1. cubic Ge<sub>6</sub>Ir<sub>7</sub>Y<sub>4</sub> [Im-3m], neutral Ge vacancy defect, supercell of 34 atoms: r2SCAN meta-GGA mean radial shift ⟨Δr⟩ of the defect's first neighbours (negative if inward) 0.051 Å, maximum host-atom displacement 0.233 Å